Sc-Hg-Cd compound Sc₃Hg₄Cd in R-3m, rhombohedral by r2SCAN -> formation energy -0.4 eV per atom
Pu₂Br₃F in C2/m, monoclinic by r²SCAN+rVV10 -> formation energy -2.2 eV per atom
MoAs₂ (molybdenum diarsenide) in C2/m, monoclinic by r2SCAN -> mean Bader basin volume V_Bader of Mo 14.2 Å³, mean Bader basin volume V_Bader of As 18.4 Å³
Rh-Cu-Au-Zn compound RhCuAuZn in Pmmm, orthorhombic by r2SCAN -> absorption cross section per unit volume of a small sphere in water from 400 to 700 nm 16 μm²/μm³, absorption cross section per unit volume of a small sphere in water from 700 to 1350 nm 5.8 μm²/μm³
Ti₂NiPdCu₂Ga₂ in P-4m2, tetragonal by r2SCAN -> R at λ = 450 nm 42 %, R at λ = 550 nm 42 %, R at λ = 633 nm 44 %, R at λ = 650 nm 45 %
Nb₂Rh₆B (niobium rhodium boride) in Fm-3m, cubic by r2SCAN -> stiffness coefficient c11 404 GPa, stiffness coefficient c12 199 GPa, stiffness coefficient c44 113 GPa
Ba2SrCu3O6 in P4/mmm by r²SCAN+U -> density of states at the Fermi level 0.39 per eV per atom
La6TaO12 in R-3 by r2SCAN -> electron occupation of the 2p subshell per oxygen atom 4.8, normalized first moment of the occupied O 2p projected density of states about E_F -1.42 eV
CaRh₄Ge₂ (calcium rhodium germanide) in P4₂/mnm, tetragonal by r2SCAN -> plasma energy ħω_p 3.38 eV, r.m.s. Fermi speed 3.47 ×10⁵ m/s, ρ_0λ product 16.6 ×10⁻¹⁶ Ω m², lowest Drude plasma frequency 2.77 eV, largest intraband plasma frequency 4.36 eV, figure of merit ρλ along the optimal transport axis 10.3 ×10⁻¹⁶ Ω m²
Pd-Al-Sn compound Pd₈Al₂Sn in C2/m, monoclinic by r2SCAN -> Pd-4d N(E_F) per eV per Pd atom 0.28, Al-3p N(E_F) per eV per Al atom 0.34, Sn-5s N(E_F) per eV per Sn atom 0.097, Sn-5p N(E_F) per eV per Sn atom 0.41
Ba-Mg-Pd compound BaMgPd in Pnma, orthorhombic by r2SCAN -> worst-axis resistivity scaling figure of merit ρ_0 × λ 32.3 ×10⁻¹⁶ Ω m²
Fe3Ir in I4/mmm by r2SCAN -> V/N 13 Å3/atom